Computed values

With HSE06 on r2SCAN geometries, we obtain for a Ga atom (bonded to 4 O and 1 H; to 4 O without the defect; 1.86 Å from the defect) at an O vacancy holding one H (charge +1; as H on metal; the missing O was bonded to 1 Ga and 2 Zn; nearest metals Zn at 1.9 Å, Zn at 2.1 Å, Ga at 2.1 Å, Zn at 2.8 Å and In at 3.3 Å) in amorphous InGaZnO4 (remark: such values missed their lab check; a learned potential made the glass; includes a lasting rearrangement of the glass) a ⁷¹Ga quadrupolar coupling constant C_Q of -17.5 MHz.